Calculated properties

At the PET-OMat, by classical dynamics level, the silver vanadium sulfide Ag$_3$V$_4$S$_8$ (Cm, #8) (element: Ag, temperature: 600, vacancies: 0) shows a log10 of the Ag tracer diffusivity D* (or its upper limit) from 600 K MD simulations of the pristine crystal with a universal ML force field of -4.72 cm²/s, a log ionic conductivity log₁₀ σ_Ag at 600 K, or its upper bound, from universal-potential MD simulations of the ideal crystal of 0.25 S/cm and an Arrhenius activation energy of Ag diffusivity in the defect-free lattice from MD with a universal interatomic potential of 0.14 eV.